First-principles data

linear response in PBEsol predicts that BiNb2S4 (R-3m, rhombohedral) has an electron-phonon coupling λ of 0.59.